Computed values

crystal  symmetry  theory  shear modulus [GPa]  Young's modulus [GPa]
rock-salt LaS  Fm-3m  PBEsol  43  110